Relaxed structures from a DFT study of Si on Ga's site next to Zn on Ga's site in GaAs (F-43m)

They can include metastable forms, forms that only their symmetry keeps from distorting, and reference structures, such as a clean host or a free molecule. Many lattices were held, and may come from another functional. Learned potentials proposed many of the starting structures, and made any amorphous part.

A supercell with the defect (32 As, 30 Ga, 1 Si and 1 Zn atoms), relaxed in r2SCAN:
64
Lattice="0 0 -11.3358 11.3362 0 0 0 -11.3362 0" pbc="T T T"
Ga 8.497 -8.497 -11.332
Ga 0.007 -5.662 -11.333
Ga 2.844 -2.844 -11.326
Ga 5.662 -0.006 -11.333
As 1.424 -9.922 -9.927
As 7.095 -9.921 -9.907
As 4.252 -7.088 -9.925
As 9.921 -7.094 -9.907
As 7.087 -4.252 -9.925
As 1.419 -4.241 -9.895
As 4.241 -1.419 -9.894
As 9.922 -1.424 -9.928
Ga 2.808 -11.321 -8.481
Ga 0.032 -8.501 -8.5
Ga 5.668 -8.499 -8.503
Ga 2.864 -5.656 -8.496
Ga 8.499 -5.668 -8.503
Ga 5.656 -2.863 -8.495
Ga 11.322 -2.808 -8.481
Ga 8.502 -0.032 -8.5
As 4.264 -9.929 -7.083
As 1.42 -7.069 -7.084
As 7.096 -7.096 -7.083
As 9.929 -4.264 -7.083
As 4.229 -4.229 -7.08
As 7.07 -1.42 -7.084
As 9.952 -9.952 -7.046
As 1.398 -1.398 -7.024
Ga 2.833 -8.505 -5.698
Ga 5.651 -5.651 -5.696
Ga 8.505 -2.833 -5.698
Si 0.008 -0.008 -5.687
Ga 8.5 -8.5 -5.644
Ga 0.011 -5.66 -5.64
Zn 2.838 -2.838 -5.642
Ga 5.66 -0.011 -5.64
As 1.386 -9.963 -4.282
As 4.235 -7.084 -4.256
As 1.43 -4.251 -4.264
As 7.084 -4.235 -4.257
As 4.251 -1.43 -4.264
As 9.963 -1.387 -4.282
As 7.078 -9.909 -4.249
As 9.91 -7.078 -4.25
Ga 8.504 -11.307 -2.837
Ga 5.655 -8.489 -2.837
Ga 11.308 -8.504 -2.838
Ga 2.807 -5.661 -2.842
Ga 8.489 -5.655 -2.838
Ga 0.042 -2.864 -2.844
Ga 5.662 -2.806 -2.842
Ga 2.863 -0.044 -2.844
As 4.24 -9.916 -1.425
As 9.922 -9.922 -1.402
As 1.417 -7.102 -1.421
As 7.082 -7.082 -1.418
As 4.251 -4.251 -1.43
As 9.915 -4.241 -1.425
As 1.429 -1.43 -1.415
As 7.102 -1.417 -1.42
Ga 2.836 -8.501 -0.003
Ga 5.661 -5.661 -0.007
Ga 8.501 -2.836 -0.002
Ga 0.011 -0.011 -0.004

A supercell with the defect (32 As, 30 Ga, 1 Si and 1 Zn atoms), relaxed in HSE06:
64
Lattice="0 0 -11.3358 11.3362 0 0 0 -11.3362 0" pbc="T T T"
Ga 8.497 -8.498 -11.332
Ga 0.005 -5.663 -11.332
Ga 2.842 -2.842 -11.328
Ga 5.663 -0.005 -11.332
As 1.423 -9.922 -9.928
As 7.095 -9.921 -9.907
As 4.252 -7.089 -9.926
As 9.921 -7.096 -9.907
As 7.089 -4.252 -9.925
As 1.418 -4.24 -9.896
As 4.24 -1.418 -9.896
As 9.921 -1.423 -9.928
Ga 2.807 -11.322 -8.481
Ga 0.034 -8.503 -8.499
Ga 5.668 -8.5 -8.502
Ga 2.865 -5.657 -8.498
Ga 8.501 -5.668 -8.502
Ga 5.657 -2.865 -8.497
Ga 11.322 -2.807 -8.481
Ga 8.503 -0.034 -8.499
As 4.263 -9.929 -7.083
As 1.419 -7.068 -7.085
As 7.097 -7.098 -7.083
As 9.928 -4.263 -7.083
As 4.233 -4.234 -7.084
As 7.068 -1.419 -7.085
As 9.954 -9.954 -7.045
As 1.39 -1.39 -7.025
Ga 2.832 -8.505 -5.699
Ga 5.654 -5.653 -5.695
Ga 8.505 -2.832 -5.699
Si 0.006 -0.006 -5.685
Ga 8.502 -8.502 -5.644
Ga 0.009 -5.661 -5.639
Zn 2.838 -2.838 -5.642
Ga 5.662 -0.009 -5.639
As 1.383 -9.964 -4.285
As 4.234 -7.085 -4.256
As 1.425 -4.255 -4.26
As 7.085 -4.235 -4.256
As 4.255 -1.426 -4.26
As 9.964 -1.383 -4.285
As 7.08 -9.909 -4.249
As 9.908 -7.08 -4.25
Ga 8.505 -11.308 -2.838
Ga 5.656 -8.49 -2.837
Ga 11.308 -8.505 -2.838
Ga 2.806 -5.664 -2.84
Ga 8.49 -5.656 -2.837
Ga 0.041 -2.863 -2.843
Ga 5.664 -2.806 -2.84
Ga 2.863 -0.041 -2.844
As 4.24 -9.915 -1.425
As 9.921 -9.921 -1.403
As 1.415 -7.103 -1.419
As 7.082 -7.083 -1.418
As 4.25 -4.251 -1.429
As 9.914 -4.24 -1.425
As 1.426 -1.426 -1.416
As 7.103 -1.416 -1.419
Ga 2.836 -8.502 -0.002
Ga 5.662 -5.662 -0.006
Ga 8.501 -2.836 -0.002
Ga 0.009 -0.009 -0.003

A supercell with the defect (32 As, 30 Ga, 1 Si and 1 Zn atoms), relaxed in PBEsol:
64
Lattice="0 0 -11.3358 11.3362 0 0 0 -11.3362 0" pbc="T T T"
Ga 8.497 -8.497 -11.333
Ga 0.005 -5.662 -11.333
Ga 2.843 -2.843 -11.326
Ga 5.663 -0.005 -11.333
As 1.424 -9.924 -9.927
As 7.095 -9.921 -9.907
As 4.251 -7.088 -9.928
As 9.921 -7.095 -9.908
As 7.087 -4.252 -9.925
As 1.419 -4.241 -9.895
As 4.241 -1.418 -9.895
As 9.924 -1.425 -9.927
Ga 2.808 -11.324 -8.479
Ga 0.034 -8.503 -8.5
Ga 5.667 -8.499 -8.503
Ga 2.865 -5.657 -8.497
Ga 8.5 -5.668 -8.503
Ga 5.656 -2.864 -8.495
Ga 11.325 -2.808 -8.48
Ga 8.503 -0.034 -8.5
As 4.264 -9.929 -7.084
As 1.418 -7.066 -7.086
As 7.095 -7.095 -7.083
As 9.929 -4.264 -7.083
As 4.225 -4.226 -7.077
As 7.067 -1.418 -7.085
As 9.952 -9.952 -7.049
As 1.409 -1.409 -7.021
Ga 2.832 -8.505 -5.7
Ga 5.651 -5.651 -5.695
Ga 8.505 -2.832 -5.699
Si 0.011 -0.011 -5.686
Ga 8.502 -8.502 -5.646
Ga 0.01 -5.659 -5.638
Zn 2.841 -2.842 -5.639
Ga 5.66 -0.01 -5.638
As 1.39 -9.959 -4.278
As 7.077 -9.908 -4.25
As 4.234 -7.083 -4.258
As 9.908 -7.077 -4.251
As 1.433 -4.248 -4.268
As 7.083 -4.234 -4.257
As 4.248 -1.434 -4.268
As 9.959 -1.39 -4.278
Ga 8.504 -11.307 -2.838
Ga 5.655 -8.488 -2.838
Ga 11.307 -8.504 -2.838
Ga 2.806 -5.663 -2.841
Ga 8.488 -5.655 -2.838
Ga 0.042 -2.865 -2.843
Ga 5.663 -2.805 -2.841
Ga 2.864 -0.043 -2.844
As 4.241 -9.915 -1.426
As 9.921 -9.921 -1.402
As 1.416 -7.102 -1.42
As 7.082 -7.082 -1.418
As 4.249 -4.249 -1.431
As 9.913 -4.241 -1.425
As 1.428 -1.428 -1.415
As 7.103 -1.416 -1.419
Ga 2.835 -8.502 -0.002
Ga 5.661 -5.66 -0.008
Ga 8.501 -2.835 -0.001
Ga 0.009 -0.01 -0.003

A supercell with the defect (32 As, 30 Ga, 1 Si and 1 Zn atoms), relaxed in RPBE:
64
Lattice="0 0 -11.3358 11.3362 0 0 0 -11.3362 0" pbc="T T T"
Ga 8.497 -8.497 -11.333
Ga 0.005 -5.662 -11.332
Ga 2.844 -2.843 -11.325
Ga 5.662 -0.004 -11.332
As 1.424 -9.924 -9.927
As 7.096 -9.922 -9.906
As 4.253 -7.089 -9.929
As 9.921 -7.095 -9.906
As 7.088 -4.252 -9.925
As 1.417 -4.24 -9.894
As 4.24 -1.417 -9.893
As 9.924 -1.425 -9.927
Ga 2.806 -11.324 -8.477
Ga 0.033 -8.503 -8.498
Ga 5.668 -8.499 -8.503
Ga 2.865 -5.658 -8.499
Ga 8.5 -5.668 -8.502
Ga 5.657 -2.864 -8.496
Ga 11.324 -2.806 -8.477
Ga 8.504 -0.033 -8.498
As 4.265 -9.93 -7.083
As 1.418 -7.066 -7.085
As 7.095 -7.096 -7.082
As 9.93 -4.265 -7.082
As 4.225 -4.226 -7.079
As 7.066 -1.418 -7.084
As 9.955 -9.955 -7.046
As 1.399 -1.399 -7.017
Ga 2.829 -8.507 -5.7
Ga 5.651 -5.651 -5.696
Ga 8.507 -2.829 -5.699
Si 0.008 -0.008 -5.686
Ga 8.502 -8.502 -5.647
Ga 0.01 -5.661 -5.637
Zn 2.838 -2.839 -5.643
Ga 5.661 -0.009 -5.637
As 1.384 -9.965 -4.283
As 4.233 -7.084 -4.258
As 1.433 -4.249 -4.268
As 7.084 -4.233 -4.258
As 4.249 -1.434 -4.268
As 9.966 -1.385 -4.282
As 7.078 -9.908 -4.249
As 9.908 -7.078 -4.25
Ga 8.507 -11.308 -2.84
Ga 5.654 -8.487 -2.838
Ga 11.307 -8.507 -2.84
Ga 2.805 -5.664 -2.84
Ga 8.487 -5.655 -2.838
Ga 0.043 -2.864 -2.844
Ga 5.665 -2.804 -2.84
Ga 2.863 -0.043 -2.846
As 4.24 -9.916 -1.427
As 9.922 -9.922 -1.401
As 1.414 -7.104 -1.42
As 7.082 -7.082 -1.418
As 4.25 -4.25 -1.431
As 9.915 -4.241 -1.426
As 1.428 -1.428 -1.414
As 7.104 -1.414 -1.419
Ga 2.835 -8.503 -0.004
Ga 5.662 -5.66 -0.008
Ga 8.502 -2.836 -0.002
Ga 0.01 -0.01 -0.003
